DFT results

formula & symmetry & method & result \\
\hline
Si$_2$CGe & P3m1 & GFN1-xTB (tight binding) & density of states within about 0.4 eV of the Fermi level 0.090 states/eV per atom \\
Hg$_4$SeTe$_3$ & Pmm2 & PBEsol & lattice constant a 4.547 Å; lattice constant b 9.105 Å; lattice constant c 6.404 Å; density 7.917 g/cm³; mean distance to the nearest neighbour 2.746 Å; mean distance from Te to its 4 nearest neighbours 2.814 Å \\